Relaxed structures from a DFT study of these cases:
- an O vacancy with 2 Al in place of 2 Hf beside it near the interface of amorphous HfO2 on amorphous InGaZnO4
- an O vacancy near the interface of amorphous HfO2 on amorphous InGaZnO4

They can include metastable forms and reference structures, such as a clean host or a free molecule. Learned potentials proposed many of the starting structures, and made any amorphous part.

A periodic cell (Al2Ga20Hf38In20O159Zn20, charge +3, net moment 1 μB), relaxed in r2SCAN:
259
Lattice="11 0 0 0 11 0 0 0 26.3517" pbc="T T T"
O 7.77 1.018 0.102
O 5.999 8.406 0.141
In 1.66 9.308 0.236
O 5.109 0.095 0.437
O 4.298 5.726 0.442
Ga 0.792 4.359 0.717
O 3.384 8.277 0.671
In 9.441 2.232 0.886
O 10.307 5.616 0.932
Zn 5.162 2.06 0.967
O 0.155 7.978 1.116
Zn 6.895 7.451 1.615
O 7.538 9.84 1.581
O 7.122 5.408 1.697
In 4.798 9.566 1.811
In 1.827 1.064 1.905
In 9.666 9.601 1.861
O 0.725 10.303 1.864
Zn 7.204 0.651 2.035
O 0.683 2.854 1.973
O 1.785 5.37 1.998
O 3.61 2.171 2.173
O 8.72 7.503 2.229
O 6.607 2.438 2.269
Ga 8.928 5.537 2.296
In 3.597 6.597 2.264
Ga 0.611 6.794 2.468
O 9.19 0.868 2.631
O 9.181 3.685 2.672
O 5.316 7.766 2.806
O 3.209 10.47 2.833
Zn 2.916 3.784 2.905
Zn 6.197 4.188 2.977
O 1.956 7.841 3.125
O 5.867 10.945 3.361
O 4.486 4.861 3.467
O 10.406 5.981 3.645
Ga 1.646 9.632 3.59
Zn 4.203 0.979 3.697
In 0.09 3.888 3.787
Zn 8.227 2.445 3.927
O 10.275 9.313 3.913
O 1.239 0.614 4.099
O 7.66 6.006 4.459
In 9.11 7.635 4.536
In 10.215 0.372 4.612
O 1.974 4.007 4.597
In 5.769 7.212 4.793
Ga 6.843 10.402 4.815
O 3.66 6.812 4.944
O 7.278 8.673 4.949
O 6.767 3.294 4.967
O 8.187 0.677 5.229
O 10.202 2.638 5.177
O 3.765 1.762 5.387
O 2.12 9.441 5.44
In 3.648 4.798 5.567
Ga 7.294 4.834 5.844
In 2.067 0.613 6.105
Zn 5.465 2.135 6.068
Ga 3.021 7.997 6.155
O 5.991 0.045 6.327
O 5.679 5.618 6.316
O 9.938 7.544 6.469
O 10.998 10.746 6.502
O 4.801 8.4 6.759
Zn 0.422 8.806 6.792
Ga 10.694 3.058 6.924
Ga 7.791 0.909 7.098
O 8.447 4.858 7.274
O 0.142 4.762 7.431
O 1.838 7.436 7.417
Ga 4.929 10.085 7.49
O 1.06 1.928 7.607
O 3.341 4.523 7.6
Ga 9.832 6.102 7.557
O 9.256 2.133 7.733
O 6.523 2.187 7.68
O 3.213 10.722 7.717
Zn 5.643 6.904 7.811
O 8.522 10.564 8.113
Zn 1.785 5.624 8.161
In 10.465 0.404 8.463
O 7.32 7.162 8.722
In 7.911 3.454 8.834
O 0.669 9.573 8.839
O 5.829 10.379 9.066
Zn 2.094 2.275 9.167
Ga 4.337 4.501 9.223
O 10.384 6.703 9.287
In 7.695 9.077 9.27
Ga 2.443 10.008 9.271
Zn 5.606 1.41 9.4
O 4.644 6.413 9.392
O 4.027 2.63 9.524
O 6.225 4.415 9.729
O 3.715 8.892 9.971
O 2.46 5.441 10.107
Ga 10.993 8.35 10.066
O 7.291 1.903 10.237
O 2.265 0.471 10.325
O 10.218 1.022 10.429
O 9.087 4.003 10.538
Ga 3.254 7.139 10.585
O 9.395 9.114 10.613
Ga 9.795 5.7 10.74
In 6.479 6.421 10.659
Ga 5.079 9.813 10.917
O 1.471 2.785 10.959
O 1.487 7.95 11.084
O 6.577 8.691 11.085
O 5.179 0.647 11.288
In 8.437 0.596 11.34
Zn 0.759 0.601 11.579
In 3.499 1.868 11.574
Zn 6.982 3.326 11.593
Ga 1.882 4.44 11.64
O 8.422 6.534 11.585
O 0.148 5.194 11.874
O 3.712 3.963 12.027
O 4.567 6.853 12.02
In 10.058 3.209 12.32
O 6.427 4.9 12.487
In 8.74 8.462 12.589
O 0.409 9.995 12.636
O 4.479 9.597 12.724
O 8.101 2.193 12.834
Ga 4.66 5.199 12.92
Ga 1.173 8.355 12.959
O 8.246 10.513 13.043
O 10.973 1.601 13.206
Zn 5.617 8.192 13.303
O 2.871 1.129 13.4
O 10.537 7.5 13.369
O 2.143 6.721 13.456
O 1.458 3.978 13.581
Zn 7.881 5.748 13.588
O 7.309 7.614 13.816
O 9.621 4.575 13.906
Zn 10.332 10.787 13.971
Hf 0.366 5.734 14.097
Zn 3.454 10.394 14.109
Hf 1.558 2.203 14.493
Hf 7.561 1.161 14.618
O 4.423 5.453 14.732
O 2.078 8.879 14.698
O 5.88 2.42 15.059
Hf 3.142 7.085 15.241
O 4.862 8.223 15.25
O 7.51 4.966 15.353
O 9.098 10.991 15.429
O 0.79 0.358 15.566
O 8.604 2.395 15.756
O 6.252 10.941 15.756
O 0.182 2.902 15.865
O 1.769 5.697 15.87
O 10.325 6.08 15.863
O 2.922 2.6 16.041
Hf 5.734 4.561 16.037
O 3.516 10.783 16.006
Hf 9.332 4.294 16.053
Hf 4.691 1.423 16.402
Hf 1.559 9.772 16.549
Hf 5.987 9.144 16.598
Hf 10.161 1.243 16.652
O 7.679 8.083 16.827
O 10.968 8.377 17.121
O 2.617 7.867 17.151
O 5.799 6.096 17.285
Hf 0.645 6.458 17.433
O 5.249 3.326 17.5
Hf 1.8 3.394 17.591
O 10.919 4.361 17.681
O 8.385 4.903 17.768
Al 7.438 6.443 17.751
O 10.306 10.674 17.953
Hf 9.154 8.894 18.106
O 5.171 0.946 18.292
O 0.905 1.789 18.342
O 9.245 2.111 18.295
O 2.309 10.301 18.302
O 5.166 9.255 18.42
O 2.069 5.285 18.62
O 7.811 10.412 18.574
O 3.198 2.549 18.87
O 8.113 7.306 19.124
Hf 3.32 8.559 19.08
Al 5.005 2.733 19.169
Hf 9.681 3.916 19.266
O 10.459 6.134 19.316
Hf 9.465 0.557 19.646
Hf 2.29 0.859 19.655
O 1.453 7.819 19.669
Hf 6.231 0.007 19.799
O 6.597 2.193 19.983
O 9.874 8.95 20.014
Hf 1.226 5.827 20.385
O 8.342 4.799 20.476
O 0.36 0.267 20.609
O 4.352 0.999 20.586
O 0.307 4.034 20.638
O 4.087 7.443 20.604
O 2.813 9.89 20.633
O 4.795 3.838 20.729
O 9.512 2.294 20.767
Hf 9.1 6.727 20.86
O 7.981 0.141 20.985
Hf 0.609 9.144 21.096
O 2.141 2.125 21.379
Hf 7.094 3.489 21.513
O 5.845 9.819 21.468
Hf 0.221 2.277 21.85
Hf 4.451 5.752 21.787
O 0.02 7.079 21.76
O 7.771 7.865 21.841
O 2.346 5.86 22.048
O 6.384 5.315 22.189
Hf 3.964 2.337 22.334
Hf 4.02 9.205 22.293
Hf 7.816 9.772 22.446
O 1.964 8.67 22.633
O 9.961 9.572 22.605
O 3.885 0.227 22.801
O 8.888 5.767 22.849
O 5.964 2.358 22.86
O 8.366 3.079 23.145
O 4.909 7.388 23.099
O 3.971 4.277 23.204
O 0.488 0.836 23.451
O 0.209 3.407 23.497
Hf 7.179 6.718 23.53
Hf 1.365 6.963 23.498
O 8.428 0.152 24.059
O 7.163 8.739 24.143
O 3.147 2.102 24.281
Hf 9.526 4.427 24.285
Hf 10.312 10.436 24.418
O 6.027 0.285 24.524
Hf 7.165 2.023 24.52
O 3.874 9.293 24.509
O 10.953 6.021 24.638
O 2.85 6.365 24.712
Hf 4.031 0.263 24.887
O 5.783 5.827 24.856
O 0.489 8.628 24.906
Hf 1.079 2.084 24.996
Hf 3.911 4.372 25.214
O 8.359 6.269 25.289
Hf 4.486 7.423 25.344
O 8.164 3.523 25.631
O 5.466 3.044 25.665
Hf 7.167 10.035 25.78
O 10.694 0.837 25.938
O 10.655 3.392 25.905
Hf 10.021 7.254 25.924
O 2.18 3.698 26.003
O 9.19 9.263 25.954
O 2.29 0.392 26.106
Zn 6.849 4.881 26.211

A periodic cell (Al2Ga20Hf38In20O159Zn20, charge +4), relaxed in r2SCAN:
259
Lattice="11 0 0 0 11 0 0 0 26.3517" pbc="T T T"
O 7.778 1.017 0.074
O 5.99 8.413 0.127
In 1.651 9.306 0.25
O 4.315 5.73 0.436
O 5.114 0.124 0.484
Ga 0.766 4.373 0.724
O 3.377 8.267 0.697
In 9.42 2.235 0.891
O 10.282 5.617 0.921
Zn 5.174 2.097 0.982
O 0.136 7.986 1.116
Zn 6.906 7.484 1.608
O 7.54 9.826 1.566
O 7.112 5.413 1.676
In 4.796 9.572 1.827
In 1.825 1.071 1.932
In 9.661 9.617 1.861
O 0.721 10.31 1.87
Zn 7.196 0.639 2.007
O 0.699 2.873 1.988
O 1.78 5.393 1.983
O 3.619 2.177 2.181
O 6.66 2.453 2.243
O 8.724 7.5 2.208
Ga 8.918 5.54 2.299
In 3.599 6.595 2.279
Ga 0.61 6.81 2.469
O 9.19 0.866 2.62
O 9.184 3.692 2.676
O 5.326 7.768 2.799
O 3.208 10.47 2.848
Zn 2.892 3.788 2.887
Zn 6.199 4.188 2.963
O 1.952 7.851 3.129
O 4.485 4.845 3.444
O 5.873 10.962 3.354
O 10.404 5.992 3.639
Ga 1.637 9.635 3.601
Zn 4.201 0.978 3.709
In 0.084 3.903 3.8
Zn 8.228 2.436 3.918
O 10.281 9.319 3.909
O 1.247 0.612 4.108
O 7.672 6.017 4.436
In 9.124 7.644 4.54
In 10.225 0.38 4.617
O 1.976 4.032 4.585
In 5.78 7.236 4.79
Ga 6.861 10.421 4.802
O 6.757 3.307 4.935
O 3.669 6.802 4.916
O 7.296 8.69 4.935
O 8.201 0.696 5.223
O 10.217 2.636 5.182
O 3.754 1.77 5.391
O 2.119 9.43 5.451
In 3.666 4.787 5.551
Ga 7.301 4.841 5.817
In 2.079 0.601 6.123
Zn 5.459 2.142 6.069
Ga 3.034 7.982 6.14
O 5.992 0.078 6.291
O 5.689 5.625 6.294
O 9.961 7.551 6.466
O 0.012 10.748 6.499
O 4.82 8.407 6.707
Zn 0.454 8.806 6.794
Ga 10.711 3.046 6.93
Ga 7.804 0.933 7.099
O 8.434 4.891 7.266
O 0.153 4.757 7.412
O 1.867 7.412 7.416
Ga 9.854 6.098 7.538
Ga 4.956 10.089 7.458
O 1.077 1.921 7.626
O 3.349 4.459 7.575
O 6.536 2.219 7.661
O 9.266 2.151 7.744
O 3.236 10.7 7.732
Zn 5.662 6.917 7.781
Zn 1.811 5.589 8.124
O 8.547 10.588 8.107
In 10.492 0.399 8.459
In 7.895 3.486 8.812
O 7.28 7.186 8.774
O 0.73 9.577 8.832
O 5.871 10.37 8.999
Zn 2.138 2.259 9.171
Ga 4.313 4.503 9.219
O 4.592 6.418 9.286
O 10.371 6.698 9.273
In 7.654 9.123 9.255
Ga 2.513 9.992 9.311
Zn 5.599 1.315 9.416
O 4.056 2.626 9.555
O 6.209 4.45 9.807
Ga 0.008 8.343 10.016
O 2.488 5.36 10.095
O 3.757 8.907 10.121
O 7.271 1.942 10.21
O 2.287 0.467 10.341
O 10.239 1.037 10.419
O 9.078 4.02 10.519
Ga 3.25 7.102 10.565
O 9.42 9.117 10.566
Ga 9.776 5.718 10.73
In 6.403 6.504 10.698
O 1.495 2.741 10.985
O 1.481 7.91 11.052
O 6.657 8.75 11.138
Ga 5.069 9.729 11.233
O 5.189 0.578 11.309
In 8.43 0.626 11.275
Zn 6.933 3.375 11.529
Zn 0.789 0.689 11.575
In 3.572 1.852 11.588
O 8.388 6.511 11.61
Ga 1.887 4.407 11.651
O 0.149 5.204 11.854
O 4.554 6.75 11.904
O 3.687 3.92 12.153
In 10.02 3.251 12.315
In 8.704 8.471 12.495
O 6.421 4.863 12.574
O 0.527 10.063 12.647
O 8.066 2.226 12.776
Ga 1.204 8.375 12.925
Ga 4.645 5.228 12.958
O 4.51 9.414 13.006
O 8.334 10.542 12.993
O 10.936 1.623 13.184
O 10.546 7.555 13.32
O 2.862 1.103 13.402
O 2.17 6.789 13.474
O 1.396 3.989 13.585
Zn 7.863 5.739 13.589
O 9.583 4.617 13.892
O 7.396 7.626 13.862
Zn 10.3 10.779 13.925
Zn 5.79 8.467 14.01
Hf 0.38 5.788 14.067
Zn 3.388 10.4 14.159
Hf 7.526 1.21 14.544
Hf 1.553 2.21 14.479
O 4.485 5.568 14.784
O 2.058 8.912 14.782
O 5.867 2.51 15.017
Hf 3.165 7.168 15.312
O 9.037 0.021 15.38
O 7.473 5.041 15.392
O 0.729 0.367 15.521
O 6.154 10.954 15.468
O 8.565 2.433 15.724
O 4.881 8.349 15.741
O 1.766 5.756 15.818
O 10.318 6.084 15.824
O 0.168 2.895 15.856
O 2.934 2.714 15.954
Hf 9.308 4.323 16.038
O 3.345 10.921 16.003
Hf 5.719 4.513 16.084
Hf 4.689 1.463 16.328
Hf 10.098 1.255 16.611
Hf 1.402 9.787 16.62
O 7.561 8.075 16.908
Hf 6.091 9.528 16.985
O 10.897 8.333 17.084
O 2.504 7.841 17.198
Hf 0.625 6.436 17.403
O 5.34 3.124 17.535
Hf 1.777 3.369 17.54
O 5.775 5.899 17.466
O 10.883 4.346 17.636
O 8.388 4.909 17.764
Al 7.393 6.434 17.8
O 10.35 10.641 17.839
O 5.411 0.463 17.908
Hf 9.131 8.843 18.094
O 9.248 2.053 18.296
O 2.299 10.258 18.315
O 0.896 1.798 18.387
O 7.716 10.316 18.393
O 2.035 5.215 18.531
O 3.243 2.461 18.662
O 5.148 9.158 18.746
O 8.188 7.265 19.149
Hf 3.277 8.442 19.078
Al 4.943 2.711 19.292
Hf 9.753 3.844 19.284
O 10.516 6.105 19.31
Hf 9.599 0.475 19.64
Hf 2.386 0.835 19.637
O 1.337 7.882 19.656
Hf 6.188 0.059 19.847
O 6.634 2.204 19.914
O 9.866 9.173 19.965
O 3.674 6.81 20.242
O 4.423 1.139 20.361
Hf 1.381 5.895 20.355
O 8.402 4.719 20.474
O 0.471 0.247 20.616
O 0.365 4.07 20.631
O 9.636 2.215 20.744
O 2.918 9.806 20.652
O 4.787 3.807 20.758
O 8.009 0.083 20.863
Hf 9.145 6.622 20.89
Hf 0.597 9.162 21.125
O 2.212 2.131 21.323
Hf 7.055 3.492 21.486
O 5.844 9.884 21.542
O 0.022 7.092 21.743
Hf 0.305 2.307 21.839
Hf 4.381 5.696 21.813
O 7.832 7.855 21.807
O 6.374 5.332 22.128
O 2.259 5.749 22.158
Hf 3.993 2.277 22.328
Hf 3.992 9.338 22.406
Hf 7.828 9.765 22.404
O 1.966 8.665 22.648
O 9.985 9.583 22.589
O 5.989 2.306 22.823
O 8.876 5.749 22.837
O 3.861 0.265 22.907
O 4.837 7.431 22.929
O 8.357 3.088 23.11
O 3.983 4.215 23.202
O 0.521 0.841 23.449
O 0.206 3.405 23.506
Hf 7.163 6.729 23.488
Hf 1.343 6.952 23.512
O 8.419 0.153 24.01
O 7.125 8.746 24.093
O 3.148 2.133 24.327
Hf 9.516 4.411 24.28
Hf 10.315 10.446 24.41
Hf 7.183 2.011 24.503
O 6.011 0.301 24.561
O 10.921 6.026 24.637
O 3.858 9.313 24.581
O 2.846 6.364 24.717
O 5.744 5.87 24.794
O 0.478 8.641 24.918
Hf 4.016 0.307 24.97
Hf 1.07 2.09 25.009
Hf 3.881 4.359 25.207
O 8.325 6.289 25.258
Hf 4.457 7.43 25.37
O 8.141 3.536 25.605
O 5.466 3.073 25.67
Hf 7.164 10.026 25.764
O 10.675 0.835 25.926
O 10.631 3.388 25.915
Hf 9.992 7.258 25.926
O 9.171 9.265 25.918
O 2.151 3.72 26.008
O 2.27 0.409 26.146
Zn 6.812 4.905 26.177

A periodic cell (Al2Ga20Hf38In20O159Zn20), relaxed in r2SCAN:
259
Lattice="11 0 0 0 11 0 0 0 26.3517" pbc="T T T"
O 7.791 1.038 0.003
O 5.98 8.39 0.109
In 1.656 9.288 0.244
O 4.32 5.701 0.428
O 5.11 0.089 0.475
Ga 0.762 4.342 0.709
O 3.374 8.236 0.691
In 9.41 2.189 0.872
O 10.29 5.603 0.921
Zn 5.209 2.05 0.99
O 0.138 7.965 1.102
O 7.575 9.782 1.509
Zn 6.937 7.508 1.605
O 7.129 5.428 1.66
In 4.803 9.552 1.831
O 0.696 10.291 1.846
In 1.826 1.04 1.923
In 9.647 9.584 1.87
Zn 7.223 0.596 2.046
O 0.71 2.85 1.976
O 1.787 5.368 1.953
O 3.621 2.141 2.172
O 6.631 2.433 2.281
Ga 8.915 5.525 2.305
In 3.598 6.579 2.268
O 8.753 7.479 2.279
Ga 0.599 6.767 2.445
O 9.224 0.855 2.622
O 9.184 3.668 2.663
O 5.331 7.742 2.793
O 3.17 10.431 2.817
Zn 2.894 3.758 2.868
Zn 6.175 4.193 2.9
O 1.932 7.818 3.117
O 4.469 4.841 3.424
O 5.822 10.866 3.376
O 10.429 5.944 3.648
Ga 1.592 9.604 3.59
Zn 4.192 0.93 3.702
Zn 8.139 2.414 3.842
In 0.079 3.859 3.792
O 10.328 9.309 3.92
O 1.242 0.599 4.098
O 7.689 5.986 4.443
In 9.144 7.619 4.528
In 10.216 0.389 4.61
O 1.978 4.009 4.565
In 5.796 7.21 4.775
Ga 6.848 10.387 4.802
O 3.674 6.795 4.901
O 7.316 8.662 4.944
O 6.748 3.283 4.951
O 8.188 0.673 5.206
O 10.237 2.61 5.194
O 3.75 1.732 5.383
O 2.113 9.41 5.433
In 3.664 4.779 5.526
Ga 7.303 4.806 5.817
In 2.072 0.582 6.117
Zn 5.452 2.125 6.065
Ga 3.041 7.973 6.126
O 5.988 0.062 6.282
O 5.693 5.612 6.275
O 9.973 7.524 6.456
O 0.014 10.732 6.492
O 4.827 8.397 6.679
Zn 0.457 8.789 6.793
Ga 10.71 3.026 6.94
Ga 7.794 0.914 7.09
O 8.444 4.861 7.26
O 0.157 4.742 7.399
O 1.869 7.389 7.389
O 3.348 4.445 7.541
Ga 9.848 6.078 7.54
Ga 4.959 10.072 7.451
O 1.08 1.903 7.623
O 6.543 2.206 7.64
O 9.268 2.125 7.744
O 3.228 10.657 7.708
Zn 5.676 6.906 7.766
Zn 1.815 5.573 8.126
O 8.549 10.548 8.063
In 10.482 0.37 8.458
O 7.3 7.178 8.735
In 7.879 3.459 8.823
O 0.733 9.55 8.825
O 5.884 10.362 8.971
Zn 2.113 2.254 9.191
Ga 4.324 4.495 9.189
O 4.566 6.423 9.236
O 10.395 6.671 9.26
In 7.643 9.113 9.259
Ga 2.518 9.984 9.311
Zn 5.582 1.293 9.437
O 4.041 2.625 9.542
O 6.203 4.458 9.735
Ga 0.008 8.324 10.025
O 2.486 5.335 10.071
O 3.757 8.904 10.12
O 7.266 1.927 10.207
O 2.281 0.469 10.309
O 10.223 0.977 10.414
O 9.119 3.982 10.495
Ga 3.255 7.084 10.536
O 9.413 9.082 10.555
Ga 9.788 5.687 10.722
In 6.41 6.466 10.674
O 1.443 2.742 10.978
O 1.488 7.878 11.035
O 6.633 8.716 11.113
O 5.174 0.551 11.321
In 8.409 0.614 11.286
Ga 5.054 9.706 11.285
Zn 0.777 0.611 11.573
In 3.559 1.823 11.583
Zn 6.938 3.331 11.567
Ga 1.891 4.389 11.641
O 8.393 6.493 11.552
O 0.161 5.19 11.848
O 4.554 6.698 11.854
O 3.68 3.892 12.143
In 10.059 3.21 12.304
O 6.42 4.851 12.541
In 8.697 8.428 12.499
O 0.495 9.985 12.627
O 8.087 2.191 12.788
Ga 4.651 5.202 12.936
Ga 1.207 8.323 12.926
O 4.503 9.326 13.02
O 8.286 10.503 12.976
O 10.925 1.576 13.195
O 10.551 7.493 13.309
O 2.824 1.064 13.368
O 2.185 6.734 13.449
O 1.389 3.946 13.581
Zn 7.861 5.709 13.606
O 9.6 4.572 13.886
O 7.451 7.585 13.888
Zn 10.295 10.738 13.902
Zn 5.827 8.406 13.988
Hf 0.379 5.746 14.064
Zn 3.429 10.371 14.158
Hf 7.522 1.153 14.539
Hf 1.54 2.156 14.465
O 4.488 5.532 14.763
O 2.043 8.846 14.776
O 5.854 2.44 15.002
Hf 3.185 7.141 15.295
O 7.469 4.944 15.402
O 9.032 10.966 15.37
O 0.726 0.322 15.528
O 6.162 10.897 15.476
O 8.56 2.379 15.722
O 4.883 8.299 15.748
O 1.773 5.734 15.809
O 10.315 6.045 15.823
O 0.167 2.834 15.864
O 2.922 2.656 15.954
Hf 9.308 4.27 16.036
O 3.365 10.854 16.027
Hf 5.71 4.465 16.084
Hf 4.694 1.388 16.339
Hf 10.09 1.198 16.589
Hf 1.486 9.774 16.582
O 7.571 8.048 16.923
Hf 6.068 9.464 16.976
O 10.922 8.305 17.099
O 2.536 7.801 17.201
Hf 0.626 6.398 17.388
O 5.336 3.083 17.525
Hf 1.765 3.322 17.528
O 5.799 5.843 17.464
O 10.897 4.323 17.627
O 8.431 4.872 17.785
Al 7.41 6.383 17.791
O 5.444 0.427 17.923
O 10.332 10.614 17.858
Hf 9.144 8.809 18.09
O 9.254 2.032 18.279
O 2.3 10.219 18.339
O 0.899 1.764 18.413
O 7.746 10.289 18.429
O 2.049 5.178 18.525
O 3.243 2.425 18.666
O 5.171 9.085 18.764
O 8.19 7.223 19.148
Hf 3.297 8.41 19.069
Hf 9.753 3.842 19.25
Al 4.952 2.68 19.269
O 10.537 6.087 19.33
Hf 9.584 0.46 19.619
Hf 2.39 0.806 19.629
O 1.364 7.855 19.676
Hf 6.195 0.026 19.82
O 6.646 2.188 19.907
O 9.873 9.097 19.977
O 3.689 6.769 20.24
Hf 1.397 5.863 20.336
O 4.435 1.119 20.366
O 8.419 4.704 20.487
O 0.461 0.216 20.615
O 0.377 4.04 20.629
O 9.629 2.2 20.729
O 4.786 3.782 20.745
O 2.942 9.78 20.659
O 8.013 0.067 20.872
Hf 9.164 6.609 20.869
Hf 0.603 9.131 21.113
O 2.215 2.095 21.327
Hf 7.075 3.46 21.472
O 5.853 9.851 21.538
Hf 0.302 2.286 21.812
Hf 4.392 5.662 21.801
O 0.037 7.061 21.758
O 7.836 7.829 21.803
O 6.383 5.301 22.125
O 2.272 5.711 22.151
Hf 4.008 2.247 22.309
Hf 4.007 9.315 22.396
Hf 7.829 9.742 22.395
O 1.981 8.638 22.646
O 9.998 9.538 22.583
O 5.999 2.285 22.81
O 8.884 5.733 22.842
O 3.877 0.24 22.902
O 4.844 7.403 22.922
O 8.381 3.049 23.096
O 3.996 4.183 23.2
O 0.527 0.815 23.432
O 0.21 3.374 23.494
Hf 7.171 6.714 23.475
Hf 1.359 6.923 23.493
O 8.434 0.121 23.972
O 7.118 8.727 24.086
O 3.144 2.1 24.313
Hf 9.521 4.39 24.256
Hf 10.316 10.416 24.388
O 6.021 0.279 24.549
Hf 7.197 1.989 24.507
O 10.941 5.992 24.631
O 3.862 9.293 24.578
O 2.857 6.337 24.708
O 5.752 5.846 24.784
O 0.501 8.61 24.905
Hf 4.034 0.287 24.965
Hf 1.073 2.059 24.989
Hf 3.896 4.33 25.203
O 8.335 6.305 25.255
Hf 4.469 7.41 25.362
O 8.127 3.564 25.57
O 5.452 3.024 25.661
Hf 7.183 10.016 25.772
O 10.69 0.803 25.906
O 10.623 3.355 25.908
Hf 10.015 7.244 25.899
O 9.188 9.232 25.865
O 2.148 3.698 25.987
O 2.278 0.383 26.138
Zn 6.839 4.935 26.171
